DFT results

crystal, symmetry, case, theory, unit-cell parameter a [angstrom], unit cell dimension c [angstrom], ρ_calc [g/cm3], average distance from each atom to its closest neighbor [angstrom], shortest bond length from Ag to its first coordination sphere [angstrom], maximum first-shell bond length around silver [angstrom]
InCd₂AgS₄, I-42m, at 3 GPa, HSE06, 5.816, 11.36, 4.976, 2.472, 2.530, 2.530